Calculations on an O atom (bonded to 1 In, 1 Ga and 1 Zn at 1.82 to 2.06 Å) in amorphous InGaZnO4 (cooled at 270 K/ps) (defect-free, quenched sample 5) with LAK on r2SCAN geometries (remark: such values missed their lab check; a learned potential made the glass) yield a quadrupole coupling C_Q of ¹⁷O of 5.81 MHz.